r2SCAN predicts that a Ga atom (bonded to 4 O at 1.82 to 1.88 Å) (the lower in coupling of 2 such) in a-InGaZnO4 cooled at a rate of 3 × 10¹² K/s (defect-free, quenched sample 8) (remark: such values missed their lab check; a learned potential made the glass) has a quadrupole coupling C_Q of ⁷¹Ga of -15.2 MHz and a field-gradient asymmetry η of 0.51.